DFT results

Compound; Symmetry; System; Theory; Remark; Result
perovskite (SrHfO₃)_8 containing 2 substitutional Sn at Hf positions; -; single stress-free SQS cell, P21/m; HSE06 on r²SCAN+rVV10 geometries; not checked against measurements; calculated band gap 5.46 eV
amorphous indium-zinc oxide (1:3 In:Zn); -; "In atom (bonded to 6 O; 3.37 Å from the defect) at interstitial H (charge +1; as a hydroxyl; nearest metals Zn at 2.2 Å, Zn at 2.3 Å, Zn at 2.5 Å, Zn at 2.7 Å and Zn at 2.7 Å)"; HSE06 on r²SCAN geometries; "such values missed their lab check, which had only other elements; a learned potential made the glass"; ¹¹⁵In quadrupole coupling C_Q (eQV_zz/h) -80 MHz
BAs:Te (F-43m, N_Te = 5.7×10²⁰ cm⁻³, 1.56% of As sites); -; neutral dopants in a periodic supercell, undoped r2SCAN lattice parameters, without SOC; r²SCAN; the same calculation in HSE06 missed its lab check; "calculated ΔEg (undoped host, same electron density, jellium background) -0.005 eV; optical mass of the pristine host at the same free-electron density with compensating jellium 0.330 m_0; unscreened plasma energy ħω_p of the undoped host at the same electron density in jellium 1.54 eV"
TaC (tantalum monocarbide); #225; [111] tensile deformation with full transverse and shear relaxation; r²SCAN; past the first instability in r2SCAN; "volumetric strain at a tensile strain of 27.5% 15.3 %; volumetric strain at a tensile strain of 30% 16.2 %; volumetric strain at a tensile strain of 32.5% 16.9 %; volumetric strain at a tensile strain of 35% 17.3 %; volumetric strain at a tensile strain of 37.5% 18.1 %; volumetric strain at a tensile strain of 40% 18.7 %"
(0001) LaF₃ surface; -; reaction La(NH2)* + 2 F* → La vacancy + LaF2(NH2)(g) at a top La atom (originally bonded to 9 F), 1.33 nm^2 surface supercell; HSE06-D3(BJ)//r²SCAN+rVV10; not checked against measurements; E_des of the etch product 5.94 eV
bare θ-TaN(0001), ending in Ta; -; "surface Ta atom (bonded to H and 3 N, and to C of the adsorbate; level with the adsorbate-free surface's top heavy atom; one of 2 alike) beside reacted EtSH (split into C2H5 (on Ta), S (on Ta) and H (on Ta)), surface coverage 1.12 nm⁻²"; r²SCAN ΔSCF on r²SCAN+rVV10 geometries; "its lab check passed, but had no case like this; the surface is metastable, as it has a lower form; other products may be lower"; "ΔBE(Ta 4f7/2) vs. the substrate peak -0.93 eV; ΔBE_initial(Ta 4f7/2) vs. substrate peak -0.54 eV; relaxation contribution to the Ta 4f7/2 chemical shift with respect to the substrate peak -0.39 eV"
(0001) face of GaN with three quarters of its outermost gallium atoms bound to OH and the remainder to H₂O; -; "surface O atom (bonded to 2 H and Ga; donating 2 H bonds to O; level with the adsorbate-free surface's top heavy atom; one of 2 alike) beside the adsorbed product of the step O-H* + ZnEt2 → O-ZnEt* + C2H6, surface coverage 0.95 nm⁻²"; r²SCAN on r²SCAN+rVV10 geometries; "the slab has an unscreened polarization field; the surface is metastable, as it has a lower form; the product may have lower forms"; "ground-state q_Bader(O) -1.34 e; Bader charge on O in the core-hole state, including the charge of the hole -0.84 e; range of initial-state O 1s core-level shifts among like atoms (max − min) 0.08 eV"
amorphous ZrO2; -; one triplet O2 molecule, at one cell's bottleneck, centred 1.53 Å from the nearest atom of the undisturbed glass, closest contact O to Zr 2.12 Å; PBE0-D3(BJ) on r²SCAN+rVV10 geometries; "not checked against measurements; a learned potential made the glass; bonds of the glass change; the search can miss sites where the gas takes an electron or reacts; for the intact gas, which may also react with the glass; the gas reacts beyond the saddle; a lower path may be missing"; activation energy of permeability (peak of the lowest-barrier path across the glass, gas-phase reference) 4.43 eV
Mg_Ga with added H near the a-SiO₂/a-InGaZnO₄ interface; -; 2.7 Å from interface 1 on the amorphous InGaZnO₄ side; r²SCAN; "one site in one model; one charge is only metastable; the glass itself may hold the carrier; involves a charge at which the stack's own anions bond to each other; the same calculation in HSE06 missed its lab check"; (+2/0) charge transition level above the a-InGaZnO₄ VBM -0.12 eV
fluorinated (110) surface of rutile SnO₂ bearing 9.3 F atoms per nm²; -; reaction Sn* + 4 F* + 4 SiI4(g) → Sn vacancy + SnI4(g) + 4 SiFI3(g) at a top Sn atom (originally bonded to 5 O and 1 F), 1.29 nm^2 surface supercell; RPBE//r²SCAN+rVV10; "r2SCAN+rVV10 missed its lab check on which materials etch; sensitive to the slab's thickness"; overall reaction energy, normalised to the number of atoms removed -1.69 eV
RuTi; #221; vacancy-mediated migration of chromium, occupying the Ru lattice site, associated with a missing Ru atom; r²SCAN; "this method missed its lab check; an upper bound"; activation energy of diffusion at a fixed vacancy concentration 4.27 eV
alpha-aluminum oxide; -; carbon–carbon defect pair (C_Al–C_Al), charge +3, spin 1/2, about C1 symmetry, nucleus: O with 4 Al at 1.87 to 2.05 Å, 2.47 Å from the atom with the most spin; r²SCAN on HSE06 geometries; -; "CQ(¹⁷O) 1.02 MHz; Voronoi spin population of the atom 0.154 electrons"
near-interface H interstitial in HfSiO₄/Si(001); -; 3.7 Å from interface 1 into the Si, upper Si(001)–HfSiO₄ interface, q = +1: bonded to 2 Si, q = -1: bonded to 1 Si; HSE; "one site in one model; its depth differs with its charge; this method missed its lab check"; effective correlation energy U for defect charge q = 0 -0.72 eV
Ba,Ta-codoped polar orthorhombic HfO₂ (Pca2₁) with 6.25% Ba and 12.5% Ta on the cation sites; -; zero stress, single Hf₂₆Ta₄Ba₂O₆₄ SQS cell, homogeneous polarization switching with polar and spacer layers interchanged; HSE06 on r²SCAN+rVV10 geometries; -; calculated band gap (at the transition state) 4.92 eV
reaction Ni(dmap)2* → Ni(CH3N(CH3)CH2C(CH3)O)(dmap)* + H* on Al/Ni-terminated NiAl(110) precovered with 2.4 CH3 per nm²; -; 1.64 nm² cell, dmap: 1-dimethylamino-2-propoxide; harmonic transition-state theory on RPBE//rev-vdW-DF2; "any barrier to entering the layer is left out; may be too fast, as any rise to the separated fragments isn't counted"; log10 of the unblocked reaction probability per gas-surface encounter at 300 °C (no blocking by the layer) -20.0
chlorine-passivated Si₀.₅Ge₀.₅(100)-2×1 surface with a single Cl bonded to every dimer atom; -; "etch step (*Ge)2SiCl2 + Cl2(g) → (*Ge)SiCl3 + *GeCl (Cl2 breaking the Si-Ge back bond; once the site has reacted with 1 Cl2), Si site with initial bond lengths Si-Cl 2.03, 2.09 Å and Si-Ge 2.37, 2.43 Å, breaking the 2.43 Å bond, 1.22 nm² cell"; RPBE//r²SCAN+rVV10; "r2SCAN+rVV10 missed its lab check on barriers; a lower path may exist; includes the strain of a crowded layer; one random arrangement of the alloy"; "Ea (from the adsorbed state) 0.91 eV; energy of the transition state with respect to the infinitely separated reactants 1.13 eV; Ea,rev 2.20 eV; effective activation energy Ea,eff (greatest rise from any state to any later state) 1.13 eV"
NH₂ adsorbed on a Ru(0001) slab already carrying 3.1 Me-amd per nm²; -; 1.59 nm² cell, Me-amd: N,N'-dimethylacetamidinate; rev-vdW-DF2; -; "Bader charge on the adsorbate (net) -0.39 e; adsorption-induced work function shift Δφ 0.01 eV; highest harmonic wavenumber of the adsorbate 3402 cm-1"
P-substituted ZnO (P63mc, Zn-site dopant fraction 2.78%, dopant concentration 1.2×10²¹ cm⁻³); -; periodic neutral doping, host r2SCAN lattice, single mirror plane at the site, without spin-orbit coupling; r²SCAN; "not checked against measurements; another form is close in energy, and other methods may prefer it; one dopant per cell can't show mixed charge states"; free-electron count per dopant 1
reaction Ti(N(CH3)2)2Cl2* → Ti(CH3NCH2)(N(CH3)2)Cl2* + H* on Al-terminated Al3Ti(110) precovered with 17.1 Al per nm²; -; cell cross-section 1.4 nm^2; RPBE//rev-vdW-DF2; it binds differently on the clean surface; ΔETS relative to the clean surface (gas-phase reference for both) 0.20 eV
fluorinated wurtzite ZnO(10-10), with 11.9 F per nm²; -; "surface Zn atom (bonded to 3 F and O, and to Cl of the adsorbate; 1.4 Å below the adsorbate-free surface's top heavy atom) beside reacted SiH2Cl2 (split into ClFH2Si (with F from the slab, with no bond to the surface) and Cl (on Zn)), coverage 0.75 per nm²"; r²SCAN ΔSCF on r²SCAN+rVV10 geometries; "its lab check passed, but had no case like this; the surface is metastable, as it has a lower form; its calibration, in a metal, may not carry over; other products may be lower"; EB(Zn 2p3/2) (adsorbate-free surface E_vac = 0, calibrated to one experimental line) 1028.76 eV
free monolayer of h-BN; -; one impact of a neutral 50 eV Ar atom, incident at 75° from the normal, on a line that passes 1.94 Å from N at the top and 1.56 Å from B at the top, slab at 0 K, at the moment of the greatest force on the projectile; r²SCAN; "not checked against measurements; one trajectory, not a mean"; E_pot relative to the resting slab plus the isolated projectile 3.06 eV
rocksalt BaO with 2 Ba replaced by Mg in a supercell of 16 formula units; -; single SQS, relaxed to zero stress; HSE06 on r²SCAN+rVV10 geometries; not checked against measurements; E − E(0.875 rock-salt BaO + 0.125 rock-salt MgO) 183.7 meV per formula unit
ordered GeSe₀.₇₅S₀.₂₅; #2; sodium interstitial defect, alloy with ordered site occupancies; DD-RSH-CAM; -; shortest Na–S bond length, q = +1 2.51 Å
gas-phase oxidative addition of HF to Rh(Me-amd)(CO)₂ to give RhH(Me-amd)F(CO)₂; -; Me-amd: N,N'-dimethylacetamidinate; transition-state theory with Eckart tunneling on PW6B95-D3(BJ)//ωB97X-D3(BJ); "the same calculation in ωB97M-V missed its lab check on rates; may be far slower at low pressure"; "log10 k_HPL at 100 °C (k in cm³/molecule/s) -36.7; log10 k_HPL at 200 °C (k in cm³/molecule/s) -31.8; log10 k_HPL at 300 °C (k in cm³/molecule/s) -28.5; log10 k_HPL at 400 °C (k in cm³/molecule/s) -26.1"